Simulation summary

Compound & Functional & Remark & Free energy of adsorption with harmonic vibrational contributions at 200 °C and 10 Pa [eV] & Free energy of adsorption with harmonic vibrational contributions at 300 °C and 10 Pa [eV] & Free energy of adsorption with harmonic vibrational contributions at 400 °C and 10 Pa [eV] \\
\hline
IrCp(CO)2 adsorbed on Ir(100) & r2SCAN+rVV10//rev-vdW-DF2 & the same calculation in rev-vdW-DF2 missed its lab check on binding energies; an adsorbate's ring lies on the surface, and has nearly left its metal & -3.83 & -3.52 & -3.22 \\